First-principles data

* ScTaGa in P4/nmm: DFT-HSE06 V/N 19.5 A^3/atom